First-principles data

## wurtzite BeO (P63mc), B on Be's site, charge -1, B relaxed off the site, no free-carrier scattering, 1e20 defects/cm³
r2SCAN + T-matrix and Boltzmann transport results
remark: this method missed its lab check on dopants that give free carriers; the defect's scattering is probably a little low
⟨τph-def⁻¹⟩ at 3 THz: 7.0 ns⁻¹
⟨τph-def⁻¹⟩ at 4 THz: 52 ns⁻¹
⟨τph-def⁻¹⟩ at 6 THz: 130 ns⁻¹
⟨τph-def⁻¹⟩ at 8 THz: 140 ns⁻¹
⟨τph-def⁻¹⟩ at 12 THz: 150 ns⁻¹
⟨τph-def⁻¹⟩ at 16 THz: 170 ns⁻¹

## monoclinic Ga2O3, S substituting for O (SO), 3-coordinated O site shared by two Ga octahedra, 1×10²⁰ uncharged defects per cm³
PBEsol (partly with r2SCAN force constants) + T-matrix and Boltzmann transport results
remark: the same calculation in r2SCAN missed its lab check; the longest shear waves are probably too slow
⟨τph-def⁻¹⟩ at 1 THz: 0.080 ns⁻¹

## 3C-SiC (F-43m, cubic), P at an interstitial site (P_{i}), 1E20 defects/cc, defect charge +5, free-carrier scattering off
HSE06 (partly with r2SCAN force constants) + T-matrix and Boltzmann transport results
remark: the same calculation in r2SCAN missed its lab check on dopants that give free carriers; the defect's scattering is probably a little low
⟨τph-def⁻¹⟩ at 2 THz: 0.20 ns⁻¹
⟨τph-def⁻¹⟩ at 3 THz: 1.1 ns⁻¹
⟨τph-def⁻¹⟩ at 4 THz: 3.9 ns⁻¹
⟨τph-def⁻¹⟩ at 6 THz: 28 ns⁻¹
⟨τph-def⁻¹⟩ at 8 THz: 180 ns⁻¹
⟨τph-def⁻¹⟩ at 12 THz: 220 ns⁻¹

## zinc-blende GaAs (F-43m), C on Ga's site, charge -1, no free-carrier scattering, 1e20 defects/cm³
HSE06 (partly with r2SCAN force constants) + T-matrix and Boltzmann transport results
remark: the same calculation in r2SCAN missed its lab check on dopants that give free carriers; the defect's scattering is probably a little low; from a small supercell, whose images affect the defect strongly; the force constants are rough
⟨τph-def⁻¹⟩ at 0.5 THz: 0.13 ns⁻¹
⟨τph-def⁻¹⟩ at 1 THz: 2.7 ns⁻¹
⟨τph-def⁻¹⟩ at 1.5 THz: 23 ns⁻¹
⟨τph-def⁻¹⟩ at 2 THz: 67 ns⁻¹
⟨τph-def⁻¹⟩ at 3 THz: 48 ns⁻¹
⟨τph-def⁻¹⟩ at 4 THz: 71 ns⁻¹